First-principles data

With r²SCAN, we obtain for Na2CoH5 (space group P4/mmm) a heat of formation of -0.23 eV per atom. With r²SCAN, we obtain for YbPb₂ (space group Cmmm) a heat of formation of -0.47 eV per atom. Calculations on ScV₄C₅ (space group R3̄m) with GGA-PBEsol yield a calculated density of 5.53 g/cm³ and a N(EF) of 0.43 per eV per atom. With GGA-PBEsol, we obtain for ScRhPdPb (space group I4̄m2) a calculated density of 11.14 g/cm³ and a N(EF) of 0.50 per eV per atom. Calculations on BaZnO₂ (space group Cmcm) with r²SCAN yield a heat of formation of -2.26 eV per atom. Calculations on BiInSe₂I (space group R3m) with HSE yield a calculated minimum direct band gap of 1.43 eV. Calculations on C₂H₂O₄ (space group P2₁/c) with r2SCAN+D4 yield a calculated density of 2.04 g/cm³ and an energy relative to the most stable decomposition products of 100 meV atom⁻¹. With isotropic Eliashberg theory in PBEsol, we obtain for Ti4NbC4N (space group R-3m) a superconducting critical temperature Tc from the isotropic Eliashberg equations of 1.1 K. Calculations on PbGaI₅ (space group I4̄) with r2SCAN+rVV10 yield an energy relative to the most stable decomposition products of 39 meV atom⁻¹. Calculations on K₂TlAsS₃ (space group Cm) with HSE yield a calculated bandgap energy of 2.80 eV. With r2SCAN+D4, we obtain for POBr₉ (space group P2₁/m) a heat of formation of -0.37 eV per atom. With an optimally tuned hybrid (PBE-based, with a spin-orbit correction), we obtain for SbTeI (space group Pnma) a calculated band gap indirectness (E_dir − Eg) from the optimally tuned hybrid of 0.10 eV. With DD-r2SCANH with spin-orbit coupling, we obtain for Cs₂Nb₃ReO₁₂ (space group R3m) a calculated bandgap energy of 3.85 eV. Calculations on RbOs2P2 (space group I4/mmm) with r²SCAN yield a ρ(300 K) of 19.4 uOhm cm. Calculations on K₄MgCl₆ (space group R3̄c) with r²SCAN yield a calculated density of 2.13 g/cm³, an energy relative to the most stable decomposition products of -6 meV atom⁻¹ and an E_coh of 3.41 eV per atom. Calculations on stibnite Sb₂S₃ (space group Pnma) (spin polarisation off) with r2SCAN+rVV10 yield a calculated density of 4.56 g/cm³ and an E_coh of 3.28 eV per atom. As measured, Sb2S3 (Pnma) has a density of 4.65 g/cm³ (288 K) and a cohesive energy of 3.12 eV per atom (heats of formation). With PBEsol, at 300 K with vibrations, we obtain for CaPdTl (space group P6̄2m) a finite-temperature volume V at 300 K (DFT-PBEsol, vibrations included) of 22.83 Å3/atom. Calculations on Rb₄WO₅ (space group C2) with TASK yield a calculated Eg^dir − Eg (TASK) of 0.03 eV. Calculations on Mg₃Ag₂Sn₃ (space group Imm2) with r²SCAN yield a heat of formation of -0.07 eV per atom. With GGA-PBEsol, we obtain for CaRe₂Si₂ (space group I4/mmm) a transport spin polarization (negative if minority spins dominate) of 0.0 %. Calculations on cubic CsSrCl₃ with r2SCAN+rVV10 yield a min. optical phonon freq. of 21 cm^-1 and a maximum vibrational wavenumber of 290 cm^-1. With optB86b-vdW, we obtain for Bi₂BrCl (space group Cm) a heat of formation of -0.60 eV per atom. Calculations on PdHgCd₂ (space group Fm3̄m) with r²SCAN yield a net magnetization of 0.00 Bohr magnetons per atom. Calculations on CsYHg₂Cd₂ (space group P3̄m1) with r²SCAN yield a cell volume per atom of 32.1 Å3/atom. Calculations on HgGaBSe₄ (space group I4̄) with r2SCAN+rVV10 yield a total (electronic + ionic) dielectric constant of 12.8. Calculations on La₅As₂O₁₀(N₃) (space group C2/m) with r²SCAN yield an ε∞ of 4.09. With r2SCAN+rVV10, we obtain for CdCl2-type NiI₂ a net magnetization of 0.00 Bohr magnetons per atom. Calculations on Ni₃Sb (space group Pmmn) with r²SCAN yield a heat of formation of -0.10 eV per atom. Experiment gives Ni3Sb (Pmmn) a formation enthalpy of -75.3 kJ/mol (δ). With r²SCAN, we obtain for high-temperature CuCN a net magnetization of 0.00 Bohr magnetons per atom. With r²SCAN, we obtain for Cu₂ScInO₄ (space group R3̄m) a calculated bandgap energy of 1.07 eV. Calculations on scheelite-type ZrGeO₄ with r²SCAN yield a net magnetization of 0.00 Bohr magnetons per atom. Calculations on CsTlWO4 (space group P-1) with r²SCAN yield a calculated density of 6.84 g/cm³, an energy relative to the most stable decomposition products of 1 meV atom⁻¹ and an E_coh of 5.22 eV per atom.